NiAl in P-3m1 (with the lattice vectors of TiAl) was studied in r²SCAN+rVV10, where its N(E) within ~0.2 eV of E_F equals 0.724 states/eV per atom and its average Fermi velocity equals 3.869 10⁵ m/s.
AgGaSeTe in P3m1 (-2.4% uniaxial strain along [0001], other dimensions held) was studied in DFT (PBE), where its N(E) within ~0.2 eV of E_F equals 0.348 states/eV per atom and its average Fermi velocity equals 6.454 10⁵ m/s.
Li3Ga in Fm-3m was studied in PBE+SOC, where its N(E) within ~0.2 eV of E_F equals 0.370 states/eV per atom and its average Fermi velocity equals 8.435 10⁵ m/s.
Within DFT (PBEsol), Ti6ZnAlC2 in P4/mmm is found to have a N(E) within ~0.2 eV of E_F of 0.607 states/eV per atom.